WS2, doped with 10^20.5 cm⁻³ Nb, grown at 1100 °C with anion share 0.3 and 10^−3.5 bar of hydrogen, annealed at 425 °C | Our DFT code (r2SCAN) (remark: hydrogen from H2 or its compound with the anion, whichever gives it the lower chemical potential) | log10 of the holes per cm³ 20.50 | log10 of the solubility per cm³ 20.57 | supersaturation -0.0495 eV
10^20.1 cm⁻³ Nb-doped WSe2 from growth at 1100 °C and anion share 0.6 | Our DFT code (r2SCAN) | log10 of the holes per cm³ 20.10 | acceptor level 0.0823 eV | log10 of the solubility per cm³ 21.08 | supersaturation -0.617 eV
350 °C-annealed AlSb with a GaSb content of 30% and zinc doping of 10^19.9 cm⁻³ (growth conditions: 575 °C, anion share 1, 10^−3 bar hydrogen) | VASP (PBEsol with hybrid band edges) | log10 of the holes per cm³ 19.89 | acceptor level 0.0267 eV | log10 of the compensating charge per cm³ 18.15 | supersaturation 0.00604 eV
10^19 cm⁻³ Li-doped ZnTe from growth at 700 °C and anion share 1 | VASP (PBEsol) | log10 of the holes per cm³ 19.11 | acceptor level 0.0447 eV | log10 of the solubility per cm³ 20.54 | supersaturation -0.468 eV
SnS, doped with 10^18.6 cm⁻³ Na, grown at 400 °C with anion share 1 | HSE (33% exact exchange) defect energies in mass action | log10 of the holes per cm³ 18.82 | log10 of the compensating charge per cm³ 12.68 | supersaturation -0.206 eV
10^19 cm⁻³ Li-doped ZnSe from growth at 1000 °C and anion share 1 | Our DFT code (r2SCAN) | log10 of the holes per cm³ 18.68 | supersaturation -0.658 eV
10^18.1 cm⁻³ Be-doped GaAs from growth at 675 °C and anion share 0.8 | VASP (PBEsol) | log10 of the holes per cm³ 18.08 | acceptor level 0.0202 eV | supersaturation -0.948 eV
4H-SiC with aluminum doping of 10^20.15 cm⁻³ for a growth temperature of 2100 °C and an anion share of 1 | VASP (PBEsol with hybrid band edges) | log10 of the holes per cm³ 17.76 | log10 of the solubility per cm³ 20.24 | supersaturation -0.0669 eV
10^16 cm⁻³ N-doped SnSe from growth at 500 °C and anion share 0 | VASP (PBEsol) | log10 of the holes per cm³ 17.41
Ge with 45% Si, doped with 10^19.5 cm⁻³ Ga and 10^20 cm⁻³ Sn, grown at 600 °C | HSE (25% exact exchange in Si, 33% in Ge) defect energies with mass action | log10 of the holes per cm³ 19.50 | supersaturation -0.0764 eV
silicon containing 10^18.9 boron atoms per cm³ and grown at 1050 °C | VASP (PBEsol) | log10 of the holes per cm³ 18.90 | acceptor level 0.0263 eV | supersaturation -0.322 eV
500 °C-annealed MoS2 with a WS2 content of 10% and tantalum doping of 10^20.6 cm⁻³ (growth conditions: 800 °C, anion share 1, 10^−2 bar hydrogen) | VASP (PBEsol with hybrid band edges) (remark: hydrogen from H2 or its compound with the anion, whichever gives it the lower chemical potential) | log10 of the holes per cm³ 20.60 | log10 of the solubility per cm³ 20.22 | supersaturation 0.422 eV
10^17 cm⁻³ P-doped ZnTe from growth at 400 °C and anion share 1 | VASP (PBEsol with hybrid band edges) | log10 of the holes per cm³ 16.96 | acceptor level 0.0447 eV | log10 of the compensating charge per cm³ 13.11 | supersaturation 0.280 eV
GaSb grown in a hydrogen ambient (10^−1 bar, 550 °C, anion share 0.75) with Zn at a doping level of 10^19.56 cm⁻³ and given a post-growth anneal at 400 °C | HSE (33% exact exchange) defect energies in mass action | log10 of the holes per cm³ 19.56 | log10 of the compensating charge per cm³ 15.01 | supersaturation -0.426 eV
CdTe, doped with 10^17.2 cm⁻³ P, grown at 1000 °C with anion share 0.5 | HSE (33% exact exchange) defect energies in mass action | log10 of the holes per cm³ 17.25 | log10 of the compensating charge per cm³ 14.42 | supersaturation -0.593 eV
GaP–45% GaAs solid solution with 10^17 cm⁻³ Zn doping, grown at 1000 °C (anion share 0.55) | VASP (PBEsol) | log10 of the holes per cm³ 16.98 | log10 of the compensating charge per cm³ 14.71 | log10 of the solubility per cm³ 20.72 | supersaturation -1.40 eV
germanium containing 10^20.12 boron atoms per cm³ and grown at 600 °C | Our DFT code (r2SCAN) | log10 of the holes per cm³ 20.12 | supersaturation 0.611 eV
germanium containing 10^20.2 aluminum atoms per cm³ and grown at 580 °C | Our DFT code (r2SCAN) | log10 of the holes per cm³ 20.20 | acceptor level 0.00709 eV | supersaturation -0.263 eV
10^18.1 cm⁻³ Cd-doped GaSe from growth at 700 °C and anion share 1 | VASP (PBEsol with hybrid band edges) | log10 of the holes per cm³ 16.64 | log10 of the solubility per cm³ 17.09 | supersaturation 0.345 eV
SnS–50% SnSe solid solution with 10^17 cm⁻³ Na doping, grown at 450 °C (anion share 1) | Our DFT code (r2SCAN) | log10 of the holes per cm³ 19.90 | log10 of the compensating charge per cm³ 12.49 | log10 of the solubility per cm³ 20.34 | supersaturation -0.591 eV
10^19.5 cm⁻³ Be-doped GaP from growth at 1000 °C and anion share 0.55 | VASP (PBEsol with hybrid band edges) | log10 of the holes per cm³ 19.34 | acceptor level 0.0392 eV | supersaturation -0.0417 eV
GaAs–AlAs alloy (30% AlAs) with Be and Te doping concentrations of 10^19.75 and 10^19.45 cm⁻³, respectively, grown at 900 °C with anion share 0.6 | VASP (PBEsol with hybrid band edges) | log10 of the holes per cm³ 19.33 | log10 of the solubility per cm³ 20.21 | supersaturation -0.189 eV
solid solution of 5% Ge in Si grown at 700 °C and containing 10^15.4 Ga dopant atoms per cm³ | VASP (PBEsol with hybrid band edges) | log10 of the holes per cm³ 15.40 | acceptor level 0.0413 eV | supersaturation -0.876 eV
GaP grown in a hydrogen ambient (10^−2 bar, 1000 °C, anion share 0.4) with Zn at a doping level of 10^17.6 cm⁻³ and given a post-growth anneal at 500 °C | Our DFT code (r2SCAN) | log10 of the holes per cm³ 17.53 | acceptor level 0.0431 eV | supersaturation -1.27 eV
solid solution of 20% Ge in Si grown at 650 °C and containing 10^19.4 Ga dopant atoms per cm³ | Our DFT code (r2SCAN) | log10 of the holes per cm³ 19.40 | acceptor level 0.0335 eV | supersaturation -0.197 eV
GaP–GaAs alloy (40% GaAs) with magnesium and tellurium doping levels of 10^18.8 and 10^18.6 cm⁻³, respectively, grown at 1000 °C (anion share 0.77, hydrogen pressure 10^−4 bar) and post-annealed at 600 °C | Our DFT code (r2SCAN) | log10 of the holes per cm³ 18.37 | log10 of the solubility per cm³ 18.95 | supersaturation -0.0181 eV
CuInS2 doped with zinc (10^16 atoms/cm³) and silver (10^20.4 atoms/cm³), grown in 10^−2 bar of hydrogen at 950 °C (anion share 1, copper share 1) and subsequently heat-treated at 400 °C | Our DFT code (r2SCAN) (remark: hydrogen from H2 or its compound with the anion, whichever gives it the lower chemical potential) | log10 of the holes per cm³ 21.03 | acceptor level 0.0495 eV | log10 of the compensating charge per cm³ 17.93 | supersaturation -0.256 eV
10^20.3 cm⁻³ Cd-doped GaSb from growth at 700 °C and anion share 0.8 | VASP (PBEsol with hybrid band edges) | log10 of the holes per cm³ 20.28 | log10 of the solubility per cm³ 19.97 | supersaturation 0.175 eV
silicon grown at 850 °C under a hydrogen partial pressure of 10^−3.5 bar with zinc and tin concentrations of 10^16 and 10^18.1 cm⁻³ respectively | VASP (PBEsol with hybrid band edges) | log10 of the holes per cm³ 15.75 | acceptor level 0.112 eV | log10 of the solubility per cm³ 15.14 | supersaturation 0.171 eV
10^20.67 cm⁻³ Nb-doped MoS2 from growth at 1100 °C and anion share 0.9 | HSE06 defect energies with mass action | log10 of the holes per cm³ 20.67 | supersaturation -0.0127 eV
germanium containing 10^19.55 gallium atoms per cm³ and grown at 900 °C | VASP (PBEsol) | log10 of the holes per cm³ 19.55 | log10 of the solubility per cm³ 20.96
aluminum-doped 4H-SiC with a doping concentration of 10^18.8 cm⁻³, grown at 1700 °C, an anion share of 1 and a hydrogen pressure of 10^−1 bar | Our DFT code (r2SCAN) (remark: hydrogen from H2 or its compound with the anion, whichever gives it the lower chemical potential) | log10 of the holes per cm³ 18.08 | acceptor level 0.160 eV | log10 of the compensating charge per cm³ 12.51 | supersaturation -1.04 eV